DFT results

When atomic silicon adsorbed on the (100) surface of Cu (copper) [Fm-3m, cubic] (unreconstructed vicinal (9 -1 1) surface, steps along [011], terrace width 11.4 Å, one Si per 7.6 Å of step length, Si at a mid-terrace site coordinated to 4 terrace Cu) is calculated with GGA-PBEsol, the z − z(unrelaxed terrace) is 1.37 Å and the shortest Si-Cu interatomic distance is 2.29 Å.